β-Ga2O3, Cu dopant on a Ga site, Ga site in a shell of 6 O, mean radius 2.00 Å, charge states +1 and 0 with net moments of 3 μB and 2 μB respectively / DD-r²SCAN (remark: the carrier changes its orbital on the way; the host also self-traps holes; from an extrapolated curve; such barriers missed their lab check, and real ones can be far lower) / ΔEb for hole capture, q = 0 (classical, from potential energy curves along the configuration coordinate) 0.00 eV
perovskite BaTiO3 with 2 interstitial H and 1 Ba vacancy in 8 formula units, lowest arrangement found, stress-free, space group P1, pseudocubic axes a ≤ b ≤ c / PBEsol (remark: the same calculation in r2SCAN+rVV10 missed its lab check; the cell is polar, so this may be a frozen ferroelectric's response) / frequency of the soft mode polarized along a 78 cm-1 / wavenumber of the soft transverse optical phonon polarised along b 309 cm-1 / soft-mode wavenumber along c 264 cm-1 / soft-mode fraction of the ionic dielectric tensor component ε_ion,aa 0.26 / fraction of the b-axis ionic permittivity due to the soft mode 0.10 / fractional soft-mode contribution to ε_ion along c 0.13
amorphous SiO2 with 4.1 OH per nm², etch step (*O)2SiF(OH) + HCl(g) → (*O)2SiClF + H2O(g) (HCl replacing OH), at a site where one Si atom starts bonded to F at 1.59, O at 1.59, O at 1.61, O at 1.63 Å, 1.45 nm² cell / r²SCAN+rVV10 (remark: this method missed its lab check on barriers; one patch of a glass that a learned potential made; one site of one small amorphous model; the reference surface relaxed to a lower form; the surface is metastable, as it has a lower form) / Ea from the adsorbed state 0.75 eV / transition state energy with respect to the separated reactants 0.41 eV / reverse activation energy from the adsorbed products 0.65 eV / effective activation energy Ea,eff (largest uphill climb from any state to a later one, desorption included) 0.75 eV
InGaZnO4 (space group P2/m), interstitial F next to interstitial F, Ga and Zn ordered in rows, charge 0, on the O site with 2 Ga at 1.89 to 1.90 Å and 2 Zn at 1.99 to 2.34 Å, atom: O with 1 O at 1.47 Å, 1 Ga at 1.94 Å and 1 Zn at 1.95 Å, part of the defect / r2SCAN / O Bader charge q (ground state) -0.69 e
amorphous Al2O3 with 7.2 OH per nm², reaction O-H* + SiH3(nBu) → O-SiH2(nBu)* + H2 (SiH3(nBu) = butylsilane), 1.11 nm² cell / HSE06-D3(BJ)//r²SCAN+rVV10 (remark: not checked against measurements; one patch of a glass that a learned potential made; the slab has a lower form) / ΔE, separated reactants → adsorbed products -1.24 eV / ΔE_rxn (separated reactants → separated products) -1.09 eV / reaction energy for desorption of the gaseous product 0.15 eV
hexagonal GaN, defect pair of the N vacancy and an interstitial H atom, charge +1, spin 1/2, about Cs symmetry, nucleus: H with 2 Ga at 1.79 Å, part of the defect, 2.5 Å from the atom with the most spin / HSE06 (remark: this charge is never the stable one) / isotropic ¹H HFCC a_iso 117 MHz / axial component b of the ¹H hyperfine tensor (with A∥ = a + 2b) 6.56 MHz / local spin population from Voronoi analysis 0.160 electrons / s contribution to the site's PAW-sphere spin magnetisation 0.030 electrons / site-projected net spin of p character (PAW sphere) 0.003 electrons
aqueous cleavage of the Si-N bond of SiF2-NH in the ring SiF2NH(SiH2NH)2 (a cluster model of silicon nitride) by water, associative reaction in pure water with 3 more waters included explicitly / ωB97M-V/C-PCM//B3LYP-D4 (remark: this method missed its lab check) / G(reactant complex) − G(separated reactants) at 25 °C 33.1 kJ mol⁻¹ / activation free energy from the separated reactants to the first transition state (Si–O bond formation) at 25 °C 53.3 kJ mol⁻¹ / ΔG of the first intermediate (adduct) vs. separated reactants at 25 °C 48.3 kJ mol⁻¹ / G_rel of the 2nd TS (H transfer, 25 °C, reference: reactants at infinite separation) 64.3 kJ mol⁻¹ / Gibbs free energy of the second intermediate (adduct) relative to the separated reactants at 25 °C 30.7 kJ mol⁻¹ / ΔG‡ of TS3 (step with 2 H transfers) with respect to the separated reactants at 25 °C 62.2 kJ mol⁻¹
cluster of 2 Rh atoms on W(110) precovered with 0.5 ML of O at threefold sites in a (2×1) pattern, putative global minimum, including any reaction with the surface / RPBE (remark: the same calculation in r2SCAN+rVV10 missed its lab check; it reacts with the surface, and a lower structure may well be missing) / energy gain per atom on clustering of isolated adatoms (positive if clustering is favorable) 0.00 eV / per-atom energy with the bulk metal as zero 0.51 eV / cluster binding energy per atom with respect to atoms in vacuum (> 0 if bound) 4.48 eV
Si dangling bond bonded to two C atoms and one N atom near the interface between nitrided SiO2 and 4H-SiC(11-20), 0.6 Å into the 4H-SiC from interface 1, total charge 0, reaction: Si-H → bare Si + H on a nearby anion / r²SCAN + transition-state theory with a kT/h prefactor (remark: one path at one site in one model; the same calculation in HSE06 missed its lab check) / log10 of the forward rate constant (s⁻¹) from the ZPE-corrected barrier at 125 °C -22.2 / log10 of the forward rate constant (s⁻¹) from the ZPE-corrected barrier at 400 °C -7.6
transfer of one I atom from adsorbed Al(Me-amd)I2 to the Al/Sc-terminated Al3Sc(111) surface to give adsorbed Al(Me-amd)I, Me-amd: N,N'-dimethylacetamidinate / harmonic transition-state theory on RPBE//rev-vdW-DF2 / log10 of the reverse rate constant in s⁻¹ at 300 °C, per site at unit coverages 6.4 / log10 of the reaction probability per incident gas molecule at 300 °C -5.4
breakdown of CCHCHC(C)O already adsorbed on iridium (211) into CCHCHCO* and adsorbed C / r²SCAN+rVV10//rev-vdW-DF2 (remark: the same calculation in rev-vdW-DF2 missed its lab check; the barrier may be far too high, as the path may not begin at the reactant's lowest pose) / activation energy from the adsorbed reactant 1.76 eV
single adatom of Ru on Mo(110) with one quarter of its top-layer sites taken by Co / transition-state theory on r²SCAN+rVV10 with PBEsol's prefactor (remark: not checked against measurements; the added element's arrangement is assumed) / hop frequency per pathway in the easiest direction at 25 °C 5.7 s⁻¹ / hop frequency per pathway in the easiest direction at 100 °C 1200 s⁻¹ / hop frequency per pathway in the easiest direction at 250 °C 560000 s⁻¹ / hop frequency per pathway in the easiest direction at 400 °C 1.7e+07 s⁻¹
the gas-phase dissociative ionization e⁻ + TaCl4Br → TaCl4 + Br⁺ + 2 e⁻ / B2GP-PLYP-D3(BJ)//ωB97X-D3(BJ) (remark: not checked against measurements) / thermodynamic threshold energy at 0 K 14.78 eV
AlN(10-10) surface with one NH2 bonded to each topmost Al atom and one H to each topmost N atom, reaction NH2* + H2S → SH* + NH3 (surface group's replacement), A_cell = 0.93 nm² / transition-state theory on r²SCAN+rVV10 (remark: not checked against measurements) / log_10 r for barrier crossing from the gas phase (r in s⁻¹ per unoccupied site, p = 1 Torr, T = 100 °C) -8.9 / log_10 r for barrier crossing from the gas phase (r in s⁻¹ per unoccupied site, p = 1 Torr, T = 200 °C) -6.7 / log_10 r for barrier crossing from the gas phase (r in s⁻¹ per unoccupied site, p = 1 Torr, T = 300 °C) -5.2 / log_10 r for barrier crossing from the gas phase (r in s⁻¹ per unoccupied site, p = 1 Torr, T = 400 °C) -4.2 / log10 of the rate constant of crossing the barrier in s⁻¹ (from an intermediate, 100 °C) -3.3 / log10 of the rate constant of crossing the barrier in s⁻¹ (from an intermediate, 200 °C) 0.0
one Pt atom on free-standing graphene with a hexavacancy (one ring removed) / HSE06+rVV10 on r²SCAN+rVV10 geometries (remark: the same calculation in r2SCAN+rVV10 missed its lab check) / binding strength at the deepest site, measured from the isolated atom (positive if bound) 8.16 eV / most favorable site energy, adatom on the perfect sheet as reference -6.56 eV
cubic Y2O3 (space group Ia-3), interstitial O, charge -1, spin 1/2, about C1 symmetry, nucleus: Y with 7 O at 2.25 to 2.46 Å, 2.46 Å from the atom with the most spin / HSE06 (remark: this charge is never the stable one) / local spin population from Voronoi analysis 0.005 electrons / site-projected net spin of p character (PAW sphere) 0.005 electrons / atomic d spin population ρd (PAW sphere) 0.004 electrons / f-electron spin density integrated over the atomic PAW sphere 0.003 electrons
Bi (single atom) / free-standing pristine 1L 1T-HfSe2 / r²SCAN+rVV10 (remark: this method missed its lab check; may not be converged) / binding strength at the deepest site, measured from the isolated atom (positive if bound) 0.26 eV / ΔETS for atom permeation, referenced to the gas-phase atom 3.01 eV / formation energy at the most stable site, referenced to bulk Bi 2.28 eV / energy change on moving one Bi atom from the bulk to the transition state for crossing the sheet 5.56 eV
zinc-blende GaP (space group F-43m), H_i diffusion, path: the lowest for long-range travel, charge -1 / HSE06 (remark: not checked against measurements) / barrier height for migration 0.98 eV / ΔVm (> 0 if the migration barrier rises under compression) -0.4 Å³ / slope of migration energy vs. tensile biaxial strain in the (001) plane 2 meV/% / lowest (signed) strain coefficient of the migration energy among orientations, under uniaxial tension along [110] -26 meV/% / maximum strain derivative of the migration barrier over orientations, uniaxial stress along [110] (tensile strain positive) 29 meV/%
gas-phase dissociative ionization e⁻ + n-Si4H10 → SiH3SiH2SiH2 + SiH3⁺ + 2 e⁻, parent molecule: tetrasilane / B2GP-PLYP-D3(BJ)//ωB97X-D3(BJ) (remark: not checked against measurements) / thermodynamic threshold energy at 0 K 11.15 eV
rutile cell of 8 TiO2 formula units in which 2 In and 1 Mo occupy Ti sites, lowest-energy config. found, zero-stress cell, s.g. Imm2, ideal-rutile axes a ≤ b, monodomain, const. strain, 0 K / PBEsol (remark: the same calculation in r2SCAN+rVV10 missed its lab check; the cell is polar, so this may be a frozen ferroelectric's response; undoped rutile TiO2 comes out much too soft) / effective dielectric constant along the b axis over a ±1 MV/cm field range 68.8 / electric-field-induced polarisation at 1 MV/cm along the stiffer of +b and −b 5.99 μC/cm2 / energy-storage density W at E = 1 MV/cm (E ∥ b, stiffer polarity) 2.78 J/cm³ / induced dipole moment per unit volume at 1 MV/cm along the dielectrically softer sense of b 6.01 μC/cm2 / ESD at 1 MV/cm along b (softer bias polarity) 2.81 J/cm³
gaseous Zr(NMe2)2(OH), name: bis(dimethylamido)(hydroxo)zirconium / binary-encounter-Bethe (BEB) theory on Hartree-Fock orbitals with an ωB97M-V threshold (remark: not checked against measurements; Hartree-Fock's electronic state may differ from DFT's) / total electron ionization (EI) cross-section maximum 22.2 Å² / position of the maximum in the electron ionisation cross-section 76 eV
gas-phase dissociation BMe2(NHMe)⁺ → BMe(NHMe)⁺ + CH3 / ωB97M-V//ωB97X-D3(BJ) (remark: not checked against measurements) / ΔE_diss(0 K) 1.23 eV
monoclinic HfO2, interstitial O, charge -1, spin 1/2, about C1 symmetry, nucleus: O with 3 Hf at 2.05 to 2.10 Å, 4.44 Å from the atom with the most spin / PBEsol on HSE06 geometries (remark: this charge is never the stable one) / ¹⁷O isotropic hyperfine coupling constant -4.73 MHz / ¹⁷O dipolar hyperfine coupling T (A∥ = a_iso + 2T) -4.27 MHz / ¹⁷O CQ -0.61 MHz / local spin population from Voronoi analysis 0.026 electrons
clean (111) surface of platinum, reaction Hf(NMe2)4 → C8H23HfN4* + H* (by C-H scission; Hf(NMe2)4 = tetrakis(dimethylamido)hafnium) at a full inhibitor layer of butanethiol (bound by BuSH → C4H9S* + ½ H2; 5.4 per nm²), surface cell area 1.67 nm², p = 10 Pa / transition-state theory on optB88-vdW//r²SCAN+rVV10 (remark: not checked against measurements; a higher saddle may lie on the way; a surface atom is drawn up, over an unknown barrier; an unconfirmed saddle; with estimated vibrations) / activation energy of the reaction from the adsorbed state, from the local Arrhenius slope at 250 °C 2.31 eV / base-10 logarithm of the unimolecular rate constant from the adsorbed state in s⁻¹ at 250 °C -13.0 / log10 of the reaction probability at 250 °C -25.4
diamond cubic Si, substitutional Mn atom, charge -1, spin 2, about Cs symmetry, nucleus: Si with 4 Si at 2.33 to 2.36 Å, 3.94 Å from the atom with the most spin / DD-PBE0 on HSE06 geometries (remark: may be spin-contaminated) / local spin population from Voronoi analysis 0.016 electrons
[Ni(NO3)(OH)(H2O)4] species in an aqueous medium, octahedral, triplet, ligand bound by 1 O; ligand, in any protonation state: nitrate / B3LYP-D4/C-PCM with no outer waters / Ni–O(ligand) bond length 2.135 Å / r(Ni-OH) 1.970 Å / shortest Ni–OH2 bond length 2.117 Å / longest Ni–water bond distance 2.132 Å
SiGe (F-43m) with P replacing 3.12% of the Si atoms (7.3×10²⁰ cm⁻³), atomically ordered alloy, neutral dopants on a regular lattice, r2SCAN cell of the dopant-free crystal, SOC off / TASK on r²SCAN geometries (remark: not checked against measurements) / number of free electrons per dopant atom 1
amorphous Ga-Zn-O with Ga:Zn = 1:1, O atom (bonded to 2 Ga and 1 Zn; 3.26 Å from the defect) at interstitial H (charge -1; as H on metal; nearest metals Ga at 1.6 Å, Ga at 2.2 Å, Ga at 3.0 Å, Zn at 3.1 Å and Zn at 3.3 Å) / HSE06 on r²SCAN geometries (remark: such values missed their lab check; a learned potential made the glass; usually not the lowest form at this charge) / ¹⁷O QCC (C_Q) 5.87 MHz
the gas-phase ion-pair formation e⁻ + FeCp(CO) → FeCp⁻ + CO⁺ + e⁻ / B2GP-PLYP-D3(BJ)//ωB97X-D3(BJ) (remark: not checked against measurements; spin-contaminated) / thermodynamic threshold energy at 0 K 14.87 eV
rutile TiO2 supercell (12 formula units) containing 1 oxygen vacancy and 2 Ga substituting for Ti, lowest arrangement found, stress-free, space group Pmm2, the ideal rutile cell's axes a ≤ b / PBEsol (remark: the same calculation in r2SCAN+rVV10 missed its lab check; the cell is polar, so this may be a frozen ferroelectric's response; its symmetry isn't settled; undoped rutile TiO2 comes out much too soft) / frequency of the soft mode polarized along a 67 cm-1 / wavenumber of the soft transverse optical phonon polarised along b 67 cm-1 / soft-mode wavenumber along c 13 cm-1 / soft-mode fraction of the ionic dielectric tensor component ε_ion,aa 0.39 / fraction of the b-axis ionic permittivity due to the soft mode 0.39 / fractional soft-mode contribution to ε_ion along c 0.69
a (110) superlattice of rock-salt SrO and BaO, 1 and 1 cation planes in turn, stress-free, space group P4mm / r²SCAN+rVV10 (remark: not checked against measurements) / normalized projection of the VBM onto O atoms 0.86 / normalized projection of the VBM onto Ba atoms 0.14 / relative contribution of Sr orbitals to the CB edge 0.60 / relative contribution of Ba orbitals to the CB edge 0.38
5-atom Ag cluster on a single sheet of h-BN, lowest in energy among the flat-lying isomers / r²SCAN+rVV10 (remark: the program warned about an electronic state) / r_min(Ag-Ag) within the cluster 2.65 Å / minimum distance to surface N atoms 3.10 Å / qB(cluster) 0.06 e / Hirshfeld-partitioned net spin moment on the supported cluster 0.8 μ_B / adhesion energy relative to the free cluster frozen in its supported geometry (positive = bound) 0.96 eV